First-principles data

With r2SCAN meta-GGA, we obtain for the (001) surface of BaAg2TiS4 (space group I222) (ending in Ag over 2 S) a vertical relaxation of surface silver (negative towards the centre of the slab) of -0.22 Å.